Computed values

Within TASK, O_i near the m-ZrO2(001)/a-SiO2 interface (2.4 Å into the monoclinic ZrO2 from interface 1, bonded to 1 O at charge +2, bonded to 1 Si + 1 Zr at charge -2) (remark: one site in one model; the defect moves or rebonds away from this site; the same calculation in HSE06 missed its lab check) is found to have an ε(0/-2) − E_VBM (monoclinic ZrO2) of 1.69 eV.